At the transition-state theory on optB88-vdW//r2SCAN+rVV10 level, the reaction [C4H9S]* + TiBr4 → Br* + [C4H9S]TiBr3 at a full inhibitor layer of butanethiol (bound by BuSH → C4H9S* + ½ H2; 5.7 per nm²), less one molecule per cell, on Ru(0001) (clean surface) (1.57 nm² supercell, gas pressure 10 Pa) (remark: not checked against measurements; from a constrained structure, not a true saddle; the adsorbed precursor is ionized, so this holds only at about one per cell; the products lie above the transition state; the separated products may be too high; the top may be a constrained point on the way into the layer; with estimated vibrations) shows a log10 of the net turnover frequency in s⁻¹ at 250 °C, neglecting competing reactions of -2.8, a log10 of the net turnover frequency in s⁻¹ at 400 °C, neglecting competing reactions of -0.9 and a log10 of the net turnover frequency in s⁻¹ at 550 °C, neglecting competing reactions of 0.1.
According to transition-state theory on optB88-vdW//r2SCAN+rVV10, RuO4 adsorbed on aminated m-HfO2(001) (3.8 μ-NH2 and 3.8 μ-OH per nm²) (1.06 nm² supercell, gas pressure 10 Pa) (remark: not checked against measurements; includes a rearrangement of the surface; the slab has a lower form) has a log10 of the equilibrium fractional coverage by the intact molecule at 250 °C, ignoring reactions of -5.7.
According to r2SCAN+rVV10, the reaction [C2H5O]* + MoF6 → F* + [C2H5O]MoF5 at a full inhibitor layer of ethanol (bound by EtOH → C2H5O* + ½ H2; 6.7 per nm²) on W(110) (clean surface) (1.48 nm² supercell) has a transition-state Mo–O distance (reacting atoms) of 2.67 Å, a transition-state Mo–F distance (reacting atoms) of 2.74 Å and a transition-state F–W distance (reacting atoms) of 2.95 Å.
According to optB88-vdW//r2SCAN+rVV10, the reaction O-H* + CoCp(CO)2 → O-Co(CO)2* + CpH (CoCp(CO)2 = dicarbonyl(cyclopentadienyl)cobalt) at a full inhibitor layer of acetic acid (bound by AcOH + OH* → C2H3O2* + H2O; 3.4 per nm²), less one molecule per cell, on amorphous SiO2 surface bearing 4.1 OH groups per nm² (1.45 nm² supercell) (remark: not checked against measurements; one patch of a glass that a learned potential made; the slab has a lower form) has a ΔE‡ relative to the separated reactants of 1.17 eV, an activation energy E_a referenced to the adsorbed state of 1.98 eV, an inhibitor-induced shift in transition-state energy (inhibited minus uninhibited surface, each at its best site) of 0.38 eV, a reaction energy before product desorption, relative to the separated reactants of 0.35 eV and a ΔE, separated reactants → separated products of 1.13 eV.
At the transition-state theory on r2SCAN+rVV10 level, the reaction C3H4F3S* → C3H4F3* + S* at a full inhibitor layer of CF3C2H4SH (bound by CF3C2H4SH → C3H4SF3* + ½ H2; 6.1 per nm²) on Cu(111) (clean surface) (1.48 nm² supercell) (remark: this method missed its lab check on layers' densities and losses; a structure isn't fully relaxed; the products may lie far above their lowest places; with estimated vibrations) shows a log10(k_rev/s⁻¹) at 250 °C of 11.1.
At the transition-state theory on rev-vdW-DF2//r2SCAN+rVV10 level, H2 adsorbed on amorphous Ta2O5 with 4.7 OH per nm², carrying the product of O-H* + Mo(NMe2)4 → O-Mo(NMe2)3* + HNMe2 (with further changes of bonds) (1.27 nm² supercell, gas pressure 10 Pa) (remark: not checked against measurements; one patch of a glass that a learned potential made; the precursor's own reaction is doubtful; the slab has a lower form) shows a log10 of the equilibrium fractional coverage by the intact molecule at 250 °C, ignoring reactions of -7.8.
At the r2SCAN+rVV10 level, the reaction Mo(CO)6 → Mo(CO)5* + CO* at a full inhibitor layer of pyridine (bound by pyridine → C5H4N* + ½ H2; 4.5 per nm²), less one molecule per cell, on TiN (100), bare (1.78 nm² supercell) (remark: not checked against measurements; its electronic state is in doubt) shows an activation energy E_a referenced to the adsorbed state of 1.09 eV.